Computed values

a-C59H32Si9 (2.151 g/cc) | r2SCAN+rVV10 (remark: a learned potential made the glass; this method failed its lab check; its conductivities tend to be low) | κ_AF(600 K) 1.40 W/(m·K)
a-Ge28As27Te26S19 | r2SCAN+rVV10 (remark: a learned potential made the glass; this method failed its lab check; its conductivities tend to be low) | κ_AF(100 K) 0.136 W/(m·K) | κ_AF(150 K) 0.144 W/(m·K) | κ_AF(200 K) 0.148 W/(m·K) | κ_AF(250 K) 0.150 W/(m·K) | κ_AF(400 K) 0.152 W/(m·K) | κ_AF(500 K) 0.152 W/(m·K)
amorphous 65.4Bi2O3–13.1Nb2O5–8.4Ta2O5–13.1TiO2 (mol%) | r2SCAN+rVV10 (remark: a learned potential made the glass; this method failed its lab check; its conductivities tend to be low) | κ_AF(100 K) 0.301 W/(m·K) | κ_AF(150 K) 0.399 W/(m·K) | κ_AF(200 K) 0.472 W/(m·K) | κ_AF(250 K) 0.524 W/(m·K) | κ_AF(400 K) 0.606 W/(m·K) | κ_AF(500 K) 0.632 W/(m·K)
amorphous Si90Li10 oxide | r2SCAN+rVV10 (remark: a learned potential made the glass; this method failed its lab check; its conductivities tend to be low) | κ_AF(100 K) 0.490 W/(m·K) | κ_AF(150 K) 0.687 W/(m·K) | κ_AF(200 K) 0.824 W/(m·K) | κ_AF(250 K) 0.923 W/(m·K) | κ_AF(400 K) 1.10 W/(m·K) | κ_AF(500 K) 1.16 W/(m·K)
amorphous Hf71Ta29 oxide | r2SCAN+rVV10 (remark: a learned potential made the glass; this method failed its lab check; its conductivities tend to be low) | κ_AF(100 K) 0.408 W/(m·K) | κ_AF(150 K) 0.562 W/(m·K) | κ_AF(200 K) 0.679 W/(m·K) | κ_AF(250 K) 0.766 W/(m·K) | κ_AF(400 K) 0.910 W/(m·K) | κ_AF(500 K) 0.956 W/(m·K)
amorphous 39.3In2O3–31.6Ga2O3–29.1SnO2 (mol%) | r2SCAN+rVV10 (remark: a learned potential made the glass; this method failed its lab check; its conductivities tend to be low) | κ_AF(600 K) 0.883 W/(m·K)
amorphous 67.9SiO2–21.2La2O3–10.9SrO (mol%) | r2SCAN+rVV10 (remark: a learned potential made the glass; this method failed its lab check; its conductivities tend to be low) | κ_AF(600 K) 0.729 W/(m·K)
amorphous 57.1HfO2–25Ta2O5–17.9La2O3 (mol%) | r2SCAN+rVV10 (remark: a learned potential made the glass; this method failed its lab check; its conductivities tend to be low) | κ_AF(100 K) 0.387 W/(m·K) | κ_AF(150 K) 0.521 W/(m·K) | κ_AF(200 K) 0.622 W/(m·K) | κ_AF(250 K) 0.696 W/(m·K) | κ_AF(400 K) 0.816 W/(m·K) | κ_AF(500 K) 0.854 W/(m·K)
a-As7Se60S33 | r2SCAN+rVV10 (remark: a learned potential made the glass; this method failed its lab check; its conductivities tend to be low) | κ_AF(100 K) 0.113 W/(m·K) | κ_AF(150 K) 0.118 W/(m·K) | κ_AF(200 K) 0.120 W/(m·K) | κ_AF(250 K) 0.121 W/(m·K) | κ_AF(400 K) 0.122 W/(m·K) | κ_AF(500 K) 0.122 W/(m·K)
amorphous Si48Ba29Nb23 oxide | r2SCAN+rVV10 (remark: a learned potential made the glass; this method failed its lab check; its conductivities tend to be low) | κ_AF(100 K) 0.315 W/(m·K) | κ_AF(150 K) 0.401 W/(m·K) | κ_AF(200 K) 0.459 W/(m·K) | κ_AF(250 K) 0.502 W/(m·K) | κ_AF(400 K) 0.578 W/(m·K) | κ_AF(500 K) 0.606 W/(m·K)
amorphous 68.2SiO2–17.6La2O3–14.1CaO (mol%) | r2SCAN+rVV10 (remark: a learned potential made the glass; this method failed its lab check; its conductivities tend to be low) | κ_AF(100 K) 0.363 W/(m·K) | κ_AF(150 K) 0.478 W/(m·K) | κ_AF(200 K) 0.554 W/(m·K) | κ_AF(250 K) 0.608 W/(m·K) | κ_AF(400 K) 0.703 W/(m·K) | κ_AF(500 K) 0.738 W/(m·K)
a-Si0.8Al0.2O0.407N0.996 | r2SCAN+rVV10 (remark: a learned potential made the glass; this method failed its lab check; its conductivities tend to be low) | κ_AF(100 K) 0.489 W/(m·K) | κ_AF(150 K) 0.793 W/(m·K) | κ_AF(200 K) 1.03 W/(m·K) | κ_AF(250 K) 1.20 W/(m·K) | κ_AF(400 K) 1.52 W/(m·K) | κ_AF(500 K) 1.62 W/(m·K)
amorphous Sb20Ge18Se62 | r2SCAN+rVV10 (remark: a learned potential made the glass; this method failed its lab check; its conductivities tend to be low) | κ_AF(100 K) 0.137 W/(m·K) | κ_AF(150 K) 0.146 W/(m·K) | κ_AF(200 K) 0.150 W/(m·K) | κ_AF(250 K) 0.152 W/(m·K) | κ_AF(400 K) 0.154 W/(m·K) | κ_AF(500 K) 0.155 W/(m·K)
amorphous Zn71Ge15W14 oxide | r2SCAN+rVV10 (remark: a learned potential made the glass; this method failed its lab check; its conductivities tend to be low) | κ_AF(100 K) 0.415 W/(m·K) | κ_AF(150 K) 0.522 W/(m·K) | κ_AF(200 K) 0.589 W/(m·K) | κ_AF(250 K) 0.633 W/(m·K) | κ_AF(400 K) 0.704 W/(m·K) | κ_AF(500 K) 0.725 W/(m·K)
amorphous Y54Hf46 oxide | r2SCAN+rVV10 (remark: a learned potential made the glass; this method failed its lab check; its conductivities tend to be low) | κ_AF(600 K) 0.965 W/(m·K)
a-Hf0.48Zr0.31Al0.21O1.703N0.128 | r2SCAN+rVV10 (remark: a learned potential made the glass; this method failed its lab check; its conductivities tend to be low) | κ_AF(600 K) 1.06 W/(m·K)
amorphous 57HfO2–35SiO2–8MgO (mol%) | r2SCAN+rVV10 (remark: a learned potential made the glass; this method failed its lab check; its conductivities tend to be low) | κ_AF(100 K) 0.326 W/(m·K) | κ_AF(150 K) 0.447 W/(m·K) | κ_AF(200 K) 0.537 W/(m·K) | κ_AF(250 K) 0.603 W/(m·K) | κ_AF(400 K) 0.717 W/(m·K) | κ_AF(500 K) 0.756 W/(m·K)
a-Ge32Se68 | r2SCAN+rVV10 (remark: a learned potential made the glass; this method failed its lab check; its conductivities tend to be low) | κ_AF(600 K) 0.154 W/(m·K)
amorphous Si20Te50S30 | r2SCAN+rVV10 (remark: a learned potential made the glass; this method failed its lab check; its conductivities tend to be low) | κ_AF(600 K) 0.130 W/(m·K)
a-Si11Se89 | r2SCAN+rVV10 (remark: a learned potential made the glass; this method failed its lab check; its conductivities tend to be low) | κ_AF(600 K) 0.129 W/(m·K)
amorphous Ta59Sc23Ti13La5 oxide | r2SCAN+rVV10 (remark: a learned potential made the glass; this method failed its lab check; its conductivities tend to be low) | κ_AF(100 K) 0.380 W/(m·K) | κ_AF(150 K) 0.529 W/(m·K) | κ_AF(200 K) 0.640 W/(m·K) | κ_AF(250 K) 0.721 W/(m·K) | κ_AF(400 K) 0.857 W/(m·K) | κ_AF(500 K) 0.901 W/(m·K)
a-Zr16.67Ti16.67O66.67 | r2SCAN+rVV10 (remark: a learned potential made the glass; this method failed its lab check; its conductivities tend to be low) | κ_AF(100 K) 0.505 W/(m·K) | κ_AF(150 K) 0.734 W/(m·K) | κ_AF(200 K) 0.901 W/(m·K) | κ_AF(250 K) 1.02 W/(m·K) | κ_AF(400 K) 1.21 W/(m·K) | κ_AF(500 K) 1.27 W/(m·K)
zirconium hafnium lanthanum oxynitride glass (Hf/(Zr+Hf+La) = 0.1, La/(Zr+Hf+La) = 0.06, N/(N+O) = 0.08) | r2SCAN+rVV10 (remark: a learned potential made the glass; this method failed its lab check; its conductivities tend to be low) | κ_AF(100 K) 0.453 W/(m·K) | κ_AF(150 K) 0.644 W/(m·K) | κ_AF(200 K) 0.781 W/(m·K) | κ_AF(250 K) 0.877 W/(m·K) | κ_AF(400 K) 1.03 W/(m·K) | κ_AF(500 K) 1.07 W/(m·K)
amorphous 53.7HfO2–32ZrO2–7.4Ta2O5–6.9Al2O3 (mol%) | r2SCAN+rVV10 (remark: a learned potential made the glass; this method failed its lab check; its conductivities tend to be low) | κ_AF(100 K) 0.396 W/(m·K) | κ_AF(150 K) 0.559 W/(m·K) | κ_AF(200 K) 0.685 W/(m·K) | κ_AF(250 K) 0.779 W/(m·K) | κ_AF(400 K) 0.934 W/(m·K) | κ_AF(500 K) 0.983 W/(m·K)
amorphous 31.6Ta2O5–34.2WO3–22.4GeO2–11.8TiO2 (mol%) | r2SCAN+rVV10 (remark: a learned potential made the glass; the cells have voids; this method failed its lab check; its conductivities tend to be low) | κ_AF(600 K) 0.640 W/(m·K)
amorphous 97.4SiO2–2.6La2O3 (mol%) | r2SCAN+rVV10 (remark: a learned potential made the glass; the cells have voids; this method failed its lab check; its conductivities tend to be low) | κ_AF(100 K) 0.426 W/(m·K) | κ_AF(150 K) 0.592 W/(m·K) | κ_AF(200 K) 0.708 W/(m·K) | κ_AF(250 K) 0.792 W/(m·K) | κ_AF(400 K) 0.945 W/(m·K) | κ_AF(500 K) 1.00 W/(m·K)
amorphous Zn49Zr28Ga16Sn7 oxide | r2SCAN+rVV10 (remark: a learned potential made the glass; this method failed its lab check; its conductivities tend to be low) | κ_AF(100 K) 0.487 W/(m·K) | κ_AF(150 K) 0.654 W/(m·K) | κ_AF(200 K) 0.768 W/(m·K) | κ_AF(250 K) 0.846 W/(m·K) | κ_AF(400 K) 0.966 W/(m·K) | κ_AF(500 K) 1.00 W/(m·K)
amorphous Al54Hf46 oxynitride with 31% N | r2SCAN+rVV10 (remark: a learned potential made the glass; this method failed its lab check; its conductivities tend to be low) | κ_AF(100 K) 0.346 W/(m·K) | κ_AF(150 K) 0.512 W/(m·K) | κ_AF(200 K) 0.646 W/(m·K) | κ_AF(250 K) 0.749 W/(m·K) | κ_AF(400 K) 0.928 W/(m·K) | κ_AF(500 K) 0.986 W/(m·K)
a-Ge26Sb13As5Se56 | r2SCAN+rVV10 (remark: a learned potential made the glass; this method failed its lab check; its conductivities tend to be low) | κ_AF(600 K) 0.159 W/(m·K)
amorphous Zr67Hf33 oxide | r2SCAN+rVV10 (remark: a learned potential made the glass; this method failed its lab check; its conductivities tend to be low) | κ_AF(600 K) 1.14 W/(m·K)
amorphous As29Sb20Te51 | r2SCAN+rVV10 (remark: a learned potential made the glass; this method failed its lab check; its conductivities tend to be low) | κ_AF(600 K) 0.140 W/(m·K)
amorphous 32.8GeO2–30.5SnO2–13In2O3–23.7ZnO (mol%) | r2SCAN+rVV10 (remark: a learned potential made the glass; this method failed its lab check; its conductivities tend to be low) | κ_AF(600 K) 0.801 W/(m·K)